DFT results

amorphous InGaZnO_x (In/Ga/Zn molar ratio 3/1/2), O atom (neighbours In at 2.13 Å (which has 5 O), In at 2.17 Å (5 O), Zn at 2.20 Å (5 O), In at 2.22 Å (5 O)), pristine, quenched model 7, 1 eV broadening, energies calibrated against the measured ZnO peak / LAK with a full core hole on r2SCAN geometries (remark: not checked against measurements; a learned potential made the glass) / O K-edge XANES peak height (absolute cross section, peak 1 of 3): 0.76 Mb / oxygen K-edge photoabsorption cross section at peak 2 of 3: 0.83 Mb / maximum cross-section of the 3rd of 3 peaks in the O K-edge absorption spectrum: 0.59 Mb